Simulation summary

Compound, Space group, Method, Result
Ca2NbO6Sc, "R-3, no. 148", HSE06+BSE, binding energy of the lowest direct exciton 0.788 eV; energy of the lowest bright exciton 4.311 eV; refractive index at 589 nm with excitons 2.198
AlCl6Cs2K, "Fm-3m, no. 225", HSE06+BSE, binding energy of the lowest direct exciton 1.357 eV; refractive index at 589 nm with excitons 1.754